## Ca2AgCuS2F2 in P-4m2
PBEsol results
calculated smallest direct gap: 1.281 eV

## MgAuSb in F-43m, under biaxial strain of +1% in the (001) plane
PET-OMAD-S (machine-learned potential) results
remark: without LO-TO splitting
top optical phonon: 202 cm-1

## TiCoGe in P63/mmc
TM results
calculated band gap: 0.00 eV

## CaAuAg3 in I4mm
r2SCAN results
volume: 21.5 Å³/atom

## PbSe in Cmcm, at the lattice parameters of PbS
r²SCAN+rVV10 results
mean distance to the nearest neighbour: 2.812 Å
mean distance from the Se site to its 5 nearest neighbours: 2.943 Å

## La4WAs2Te in P2/m
r2SCAN results
bulk modulus: 62 GPa

## LaSm3N4 in Pm-3m, -3.6% [110] uniaxial strain, lateral dimensions fixed
HSE06 results
largest spin moment on one atom: 4.958 μB

## W3MoO12 in I4mm, +2.4% strain applied along the [100] axis
r2SCAN results
remark: doubtful: two programs disagree under PBEsol
reflectance at 589 nm: 25.36 %
refractive index at 589 nm: 2.928
extinction coefficient at 589 nm: 0.511

## Mg3Hg3Se2Te4 in P3m1
PBEsol results
elastic constant C44: 11.39 GPa
Poisson's ratio (Hill average): 0.358
longitudinal speed of sound in a polycrystal: 3.147 km/s
transverse speed of sound in a polycrystal: 1.481 km/s
elastic Debye temperature: 157.0 K

## Al4B3P7 in Imm2
PBE0-1/3 results
calculated band gap: 2.61 eV

## bcc Al, under 2.5 GPa
HSE06 results
calculated band gap: 0.00 eV
experiment: Al (phase not stated) at ambient pressure: band gap = 0 eV (a metal, no gap)

## MgSbTe2Br in C2/m
GLLB-SC results
calculated band gap: 2.17 eV

## CO2 in P4_2/mnm
LDA results
remark: doubtful: it includes the strain energy of another functional's geometry
energy relative to the Pa-3 structure: 6.85 meV/atom

## AlRuO3 in Pm-3m
RPA@r²SCAN results
energy of formation: -0.71 eV/atom

## Pb3CdSe4 in Amm2, at 3 GPa
evGW0@PBEsol results
remark: doubtful
extinction coefficient at 589 nm: 1.626

## SnPtSSe3 in Pm
rVV10 results
remark: doubtful: the gap is so narrow that the bands may be crossed or inverted
calculated band gap: 0.02 eV